{"formula": "La2YAg3", "sg": "P4/mmm", "xc": "r²SCAN", "elastic stiffness C11 [GPa]": 75.9, "elastic stiffness C12 [GPa]": 48.0, "elastic stiffness C13 [GPa]": 52.1, "elastic stiffness C33 [GPa]": 82.7, "elastic stiffness C44 [GPa]": 24.1, "elastic stiffness C66 [GPa]": 28.9}
{"formula": "ordered In0.5Ga1.5O3", "sg": "Cm", "xc": "r²SCAN", "elastic stiffness C44 [GPa]": 30.1, "elastic stiffness C55 [GPa]": 64.2, "elastic stiffness C66 [GPa]": 80.7, "elastic stiffness C15 [GPa]": 50.7, "elastic stiffness C25 [GPa]": 39.3, "elastic stiffness C35 [GPa]": 25.9}
{"formula": "BaAg2SnSe2S2", "sg": "C2", "xc": "r2SCAN+rVV10", "elastic stiffness C11 [GPa]": 60.9, "elastic stiffness C12 [GPa]": 31.5, "elastic stiffness C13 [GPa]": 34.2, "elastic stiffness C22 [GPa]": 51.1, "elastic stiffness C23 [GPa]": 33.6, "elastic stiffness C33 [GPa]": 72.6}
{"formula": "ZrTa2Ru3", "sg": "P4/mmm", "xc": "r²SCAN", "elastic stiffness C11 [GPa]": 391, "elastic stiffness C12 [GPa]": 138, "elastic stiffness C13 [GPa]": 148, "elastic stiffness C33 [GPa]": 276, "elastic stiffness C44 [GPa]": 61.9, "elastic stiffness C66 [GPa]": 73.1}
{"formula": "Ta2PtSe6", "sg": "C2/m", "xc": "r2SCAN+rVV10", "elastic stiffness C44 [GPa]": 16.1, "elastic stiffness C55 [GPa]": 15.9, "elastic stiffness C66 [GPa]": 10.4, "elastic stiffness C15 [GPa]": 4.8, "elastic stiffness C25 [GPa]": 2.4, "elastic stiffness C35 [GPa]": 14.1}
{"formula": "Sr2MgZn2Sn2(PO4)4", "sg": "P1", "xc": "r²SCAN", "elastic stiffness C45 [GPa]": -0.5, "elastic stiffness C46 [GPa]": 5.3, "elastic stiffness C56 [GPa]": -2.5}
{"formula": "Nb4AuAlC2", "sg": "P-6m2", "xc": "r²SCAN", "elastic stiffness C11 [GPa]": 330, "elastic stiffness C12 [GPa]": 116, "elastic stiffness C13 [GPa]": 140, "elastic stiffness C33 [GPa]": 312, "elastic stiffness C44 [GPa]": 108}
{"formula": "C17H18O2", "sg": "P2_1", "xc": "r2SCAN+rVV10", "elastic stiffness C44 [GPa]": 3.2, "elastic stiffness C55 [GPa]": 5.4, "elastic stiffness C66 [GPa]": 9.2, "elastic stiffness C15 [GPa]": 0.4, "elastic stiffness C25 [GPa]": 1.5, "elastic stiffness C35 [GPa]": -3.2}